DFT results

V_O + N near the interface of a-HfO<sub>2</sub> on a-In<sub>3</sub>GaZn<sub>2</sub>O<sub>8</sub>, within non-crystalline HfO<sub>2</sub>, 0.1 Å from interface no. 1; r2SCAN (remark: one site in one model; shallow levels aren't counted; includes a wider rearrangement of the stack); stable charge with the Fermi level at the VBM of amorphous In3GaZn2O8: 4 e; stable charge with the Fermi level at the CBM of amorphous In3GaZn2O8: -1 e